{"compound": "Zr5AlSn2", "space_group": "C2/c", "system": "neutral Sn-on-Zr antisite (15-fold site), 32-atom cell, from the pure elements", "method": "SG4", "remark": "doubtful: it includes the strain energy of another functional's geometry", "defect formation energy [eV]": 0.66}
{"compound": "orthorhombic AuSiY", "space_group": "No. 62", "system": "neutral oxygen interstitial (Oᵢ), relative to the pure elements, supercell of 24 atoms", "method": "BEEF-vdW", "remark": "doubtful: it includes the strain energy of another functional's geometry", "defect formation energy [eV]": -3.27}
{"compound": "cubic MgNZr₃", "space_group": "No. 221", "system": "neutral magnesium monovacancy (VMg), relative to the pure elements, supercell of 35 atoms", "method": "DFT-r2SCAN", "defect formation energy [eV]": 2.91}
{"compound": "tetragonal BeCdSe₂", "space_group": "No. 115", "system": "neutral fluorine interstitial (Fᵢ), relative to the pure elements, supercell of 32 atoms", "method": "r²SCAN+rVV10", "defect formation energy [eV]": -2.20}
{"compound": "cubic La₃MgO", "space_group": "No. 221", "system": "neutral magnesium monovacancy (VMg), relative to the pure elements, supercell of 40 atoms", "method": "DFT-PBEsol", "remark": "doubtful", "defect formation energy [eV]": 1.97}
{"compound": "orthorhombic CoNi₂Rb₂S₄", "space_group": "No. 69", "system": "neutral antisite nickel on the cobalt sublattice (NiCo), relative to the pure elements, supercell of 36 atoms", "method": "r²SCAN+rVV10", "defect formation energy [eV]": -0.30}
{"compound": "orthorhombic Ag₁₄AuBi", "space_group": "No. 38", "system": "neutral silver monovacancy (VAg) (site 5 of 7), relative to the pure elements, supercell of 32 atoms", "method": "BLYP", "remark": "doubtful: it includes the strain energy of another functional's geometry", "defect formation energy [eV]": 0.25}
{"compound": "monoclinic Cd₅STe₄", "space_group": "No. 8", "system": "neutral hydrogen interstitial (Hᵢ), relative to the pure elements, supercell of 30 atoms", "method": "DFT-PBEsol", "remark": "doubtful", "defect formation energy [eV]": 1.50}
{"compound": "triclinic Ge₃Mo₈Si₃Ti₂", "space_group": "No. 1", "system": "neutral titanium monovacancy (VTi), relative to the pure elements, supercell of 32 atoms", "method": "DFT-PBEsol", "remark": "doubtful: it relaxed to a cell whose proportions differ from the given one's by over 8%", "defect formation energy [eV]": 2.47}
{"compound": "hexagonal As₄Hf₃Sr", "space_group": "No. 194", "system": "neutral arsenic monovacancy (VAs) (next to 3 Hf and 3 Sr), relative to the pure elements, supercell of 48 atoms", "method": "DFT-PBEsol", "defect formation energy [eV]": 2.90}
{"compound": "monoclinic AlAs₂B₆P₅", "space_group": "No. 8", "system": "neutral arsenic monovacancy (VAs) (next to 1 B), relative to the pure elements, supercell of 42 atoms", "method": "r²SCAN-L", "remark": "doubtful: it includes the strain energy of another functional's geometry", "defect formation energy [eV]": -1.66}
{"compound": "orthorhombic Al₈Cu₄Zr", "space_group": "No. 71", "system": "neutral aluminum monovacancy (VAl) (site 3 of 4), relative to the pure elements, supercell of 26 atoms", "method": "DFT-PBEsol", "defect formation energy [eV]": 0.19}
{"compound": "V3CrSnTe8", "space_group": "R3m", "system": "neutral Te vacancy (next to 1 Cr, 1 Sn and 2 V), 26-atom cell, from the pure elements", "method": "DFT-PBEsol", "defect formation energy [eV]": 1.42}
{"compound": "monoclinic elemental silicon", "space_group": "No. 11", "system": "neutral helium interstitial (Heᵢ), relative to the pure elements, supercell of 36 atoms", "method": "DFT-HSE06", "defect formation energy [eV]": 0.26}
{"compound": "NbS₈Sn₃", "system": "neutral tin monovacancy (VSn) (site 2 of 2) in a sheet, relative to the pure elements, supercell of 36 atoms", "method": "SOGGA", "remark": "doubtful: it includes the strain energy of another functional's geometry", "defect formation energy [eV]": 4.72}
{"compound": "trigonal S₃Sn₂Te", "space_group": "No. 156", "system": "neutral sulfur monovacancy (VS) (site 4 of 6), relative to the pure elements, supercell of 48 atoms", "method": "PET-MAD-S 1.6 (machine-learned potential)", "remark": "doubtful: it includes the strain energy of another functional's geometry", "defect formation energy [eV]": 1.91}